Simulation summary

When the reaction CNH2* → CNH* + H* on Si-terminated NbSi2(10-12) is calculated with harmonic transition-state theory on rev-vdW-DF2 (remark: this method missed its lab check on barriers; the surface itself rearranges), the log10 of the forward rate constant in s⁻¹ (200 °C) is 4.6, the log10 of the forward rate constant in s⁻¹ (300 °C) is 6.1, the log10 of the forward rate constant in s⁻¹ (400 °C) is 7.2 and the log10 of the backward rate constant in s⁻¹ (300 °C, per site at unit coverages) is 1.4.